DFT results

wurtzite indium phosphide
functional: PBEsol
E_f: -0.2 eV per atom
measured: InP (F-43m): formation enthalpy = -88.7 kJ/mol, or -0.46 eV/atom (298 K)

KNaAl2Te4 in I422
functional: rev-vdW-DF2
E_f: -0.7 eV per atom

Ga6Te5Se, sheet
functional: revPBE+D3(BJ)
remark: doubtful: it includes the strain energy of another functional's geometry
E_f: -0.2 eV per atom

HfTiSnSiO8 in #119
functional: SevenNet-0+D3(BJ) (machine-learned potential)
E_f: -2.7 eV per atom